Simulation summary

HSE06 predicts that CaGa₂GeO₆ in R3̄ has a heat of formation of -2.18 eV per atom.
r2SCAN gives Mg₆Pd₂AlGa in Pmm2 a unit cell dimension a of 4.507 angstrom, a lattice parameter b of 7.916 angstrom, a unit-cell edge length c of 5.334 angstrom, a density of 3.974 g/cm^3, a nearest-neighbor distance averaged over all atoms of 2.601 angstrom and a distance from gallium to the closest atom in its first coordination shell of 2.499 angstrom.
PBEsol predicts that HfTiTl₄Al₆ in Fmm2 has a DOS near E_F (about ±0.4 eV) of 0.502 states/eV per atom.
r2SCAN gives Bi₂Sn₃Sb₆ in R3m a DOS near E_F (about ±0.4 eV) of 0.362 states/eV per atom.
HSE06 gives Mg₂Sc₃MnS₈ in R3̄m (pressurized to 1 GPa) a magnetization M of 0.29 μ_B/atom.
revTPSS gives Bi₂S₂Se in Immm (remark: doubtful) an electron effective mass m* of 0.18 mₑ.
rVV10 predicts that C₄H₈N₂O₄ in C2/m (pressurized to 2 GPa) has a calculated E_gap of 2.67 eV.
HSE06 predicts that La₂AgN₂O in C2/m has a calculated smallest direct gap of 0.946 eV.